compound; space group; method; elastic modulus C33 [GPa]; elastic modulus C44 [GPa]; Hill-averaged Poisson ratio; isotropic aggregate VP [km s⁻¹]; aggregate shear-wave velocity VS [km s⁻¹]; Debye temperature derived from elastic moduli [K]
Ti2PdSb3; P-4m2, #115; DFT-r2SCAN; 162.8; 24.24; 0.350; 4.497; 2.161; 265.0